Calculated properties

We ran HSE06 hybrid DFT on Co replacing Ir in IrO2 (space group P42/mnm) (doped with 12.5% cobalt) and found that its DOS within ~0.4 eV of EF is 0.335 states/eV per atom. We ran r2SCAN meta-GGA on a neutral Te vacancy in Pt2Se3Te (space group P2/m) (supercell of 24 atoms) and found that its DOS within ~0.4 eV of EF is 0.302 states/eV per atom. We ran vdW-DF2 on Hf2Ge (space group I4/mcm) and found that its DOS within ~0.4 eV of EF is 0.448 states/eV per atom. When a neutral C interstitial in Nb13Au3 (space group Pmmm) (supercell of 32 atoms) is calculated with HSE06 hybrid DFT, the DOS within ~0.4 eV of EF is 0.765 states/eV per atom. We ran HSE06 hybrid DFT on Au replacing Ni in Hf2ZrNi (space group P4/mmm) (1/8 substitution) and found that its DOS within ~0.4 eV of EF is 0.777 states/eV per atom. When a neutral Ru vacancy in CaRuFeSi2 (space group I-4m2) (supercell of 25 atoms) is calculated with DFT-LDA (remark: doubtful: the cells may be in different spin or electronic states, so their differences needn't come from the stated change), the DOS within ~0.4 eV of EF is 0.820 states/eV per atom. When a neutral Ni vacancy in MoRu2Ni (space group P4/mmm) (32-atom cell) is calculated with mBEEF, the DOS within ~0.4 eV of EF is 0.780 states/eV per atom. We ran HISS on TaNb2Mo13 (space group P4/mmm) (remark: doubtful) and found that its DOS within ~0.4 eV of EF is 0.336 states/eV per atom. We ran DFT (PBEsol) on Ta replacing Nb in a sheet of HfNb2Se6 (1/6 substitution) (remark: doubtful: the cells may differ in a second way, such as a distortion that only some of them made, so their differences needn't come from the stated change) and found that its DOS within ~0.4 eV of EF is 0.419 states/eV per atom. We ran r2SCAN meta-GGA on Fe4Co3Ni9 (space group R-3m) and found that its DOS within ~0.4 eV of EF is 0.591 states/eV per atom, its DOS spin polarization near EF is -52.35 %, its Hill shear modulus is 85.13 GPa, its E_VRH is 225.0 GPa, its elastic tensor component C11 is 371.5 GPa and its elastic tensor component C12 is 168.2 GPa. We ran r2SCAN+rVV10 on substitutional Au in hcp Ni (1/36 substitution) and found that its DOS within ~0.4 eV of EF is 1.367 states/eV per atom, its DOS spin polarization near EF is -77.44 % and its maximum spin magnetic moment on a single atom is 0.753 μB. When Hf5NbN6 (space group R32) is calculated with r2SCAN-L, the DOS within ~0.4 eV of EF is 0.292 states/eV per atom. When Cu6ZnO8 (space group Fm-3m) is calculated with N12, the DOS within ~0.4 eV of EF is 0.476 states/eV per atom. When a neutral B interstitial in NbCrN (space group P4/nmm) (24-atom cell) is calculated with DFT (PBEsol), the DOS within ~0.4 eV of EF is 0.406 states/eV per atom. When neutral Y on the Sc site in YSc4 (space group C2/m) (supercell of 30 atoms) is calculated with DFT-LDA, the DOS within ~0.4 eV of EF is 1.828 states/eV per atom. We ran r2SCAN+D3(BJ)-ATM on a neutral Ru vacancy in ZrRu2Si2 (space group I4/mmm) (supercell of 25 atoms) and found that its DOS within ~0.4 eV of EF is 0.419 states/eV per atom.